First-principles data

Crystal  Space group  Case  Functional  Result
OsW3Zr2(01-12)  R-3m, rhombohedral  -  r2SCAN meta-GGA  surface energy 3.11 J/m2
LiCsO  P4/nmm, tetragonal  -  optB86b-vdW  computed band gap Eg 2.12 eV
Nb8Mn3O16  Cm, monoclinic  -  r2SCAN meta-GGA  modulus of elasticity in shear 59 GPa; Young's modulus E 155 GPa
Al10Si2O19  Pm, monoclinic  -  HSE06 hybrid DFT  computed direct gap Eg^dir 5.80 eV
Al3Ga5GeO14  Cm, monoclinic  -  DD-r2SCANH with spin-orbit coupling  difference between the lowest direct and fundamental band gaps (E_dir − Eg) in DD-r2SCANH 0.06 eV
Au2MoW2Si5  Pmmn, orthorhombic  compare: mixture  DFT-LDA  computed Kohn–Sham gap in the local-density approximation (LDA) 0.00 eV
CuBF6  P2_1/c, monoclinic  -  HSE06 hybrid DFT  computed band gap Eg 2.55 eV
SiSe2  I-43m  Al on Si's site  the study of a defect (r2SCAN, against HSE06's band edges, with one trapped carrier's self-interaction removed)  defect formation energy E_f (EF at midgap, most favorable chemical potentials) -0.22 eV
LaLiTe2  R-3m, rhombohedral  -  HSE06 hybrid DFT  computed direct gap Eg^dir 2.62 eV; computed Eg^SOC 1.38 eV
SnIn4Pt3  R-3m, rhombohedral  H_i  r2SCAN+rVV10  difference in total cell magnetic moment (with minus without one interstitial H atom) 0.00 Bohr magnetons
CoFe2Ta2TiAs3(100)  Imm2, orthorhombic  spin-restricted  r2SCAN meta-GGA  surface energy 2.35 J/m2
AlLaI6(-111)  P-1, triclinic  -  r2SCAN meta-GGA  surface energy 0.06 J/m2
VCs2Se3  C2/m, monoclinic  -  r2SCAN+rVV10  crystallographic density Dx 4.20 g/cm^3; energy above the convex hull of competing phases 14 meV per atom; cohesive energy of the solid 3.72 eV/atom
Be3Cu29Ge4  Cm, monoclinic  -  r2SCAN meta-GGA  V/N 11.6 Å³ per atom
VPbO3Cl  Pnma, orthorhombic  -  G0W0 from r2SCAN (with r2SCAN's spin-orbit coupling added)  computed direct QP gap (G₀W₀+SOC) 3.94 eV; computed Eg,dir − Eg (G0W0+SOC) 0.22 eV
ThYC2As  Cmcm, orthorhombic  -  r2SCAN meta-GGA  magnetic moment 0.00 μB/atom
Ti2PS2  R-3m, rhombohedral  -  r2SCAN meta-GGA  crystallographic density Dx 3.46 g/cm^3; energy above the convex hull of competing phases 62 meV per atom; cohesive energy of the solid 5.12 eV/atom; DOS at EF 0.50 per eV per atom
Ir3Co2(011)  C2/m, monoclinic  -  r2SCAN meta-GGA  WF 4.67 eV
PbAl3CdAs5  P1, triclinic  -  r2SCAN+rVV10  V/N 25.1 Å³ per atom
CuNdO3  Pnma, orthorhombic  -  r2SCAN+U  V/N 12.3 Å³ per atom
Ta8SbS  P4mm  -  r2SCAN meta-GGA  area-weighted mean surface energy from the Wulff construction 0.57 J/m2; Wulff area ratio A_{hkl}/A_total for the dominant form 81 %; flatness of the equilibrium crystal habit 7.89; elongation of the equilibrium crystal shape 1; sphericity Ψ of the equilibrium particle shape 0.49; formation energy of a 5 nm nanoparticle -0.084 eV/atom
Sc2Ca2O5  Cmcm, orthorhombic  H_i  the study of a defect (r2SCAN, against HSE06's band edges)  defect formation energy E_f (EF at midgap, most favorable chemical potentials) 0.23 eV
Bi2PtRh2Sb  P6_3/mmc, hexagonal  neutral Va_Pt, Pt-rich  r2SCAN+rVV10  formation energy E_f 0.43 eV
KSc4O2N3  R-3m  -  r2SCAN+rVV10  modulus of elasticity in shear 111 GPa; Young's modulus E 272 GPa